Calculated properties

r2SCAN+rVV10 run on α-quartz SiO2(10-10) covered with vicinal silanols at a density of 7.6 nm⁻², band of the O-H stretch of weakly hydrogen-bonded OH bonded to Si (3 modes per cell) at the reacting site before the step O-H* + HfCl4 → O-HfCl3* + HCl, 1.3 nm² cell (remark: such values missed their lab check in r2SCAN+rVV10; rough for a hydrogen-bonded group) finished: anharmonicity-corrected wavenumber (Morse model) = 3424 cm⁻¹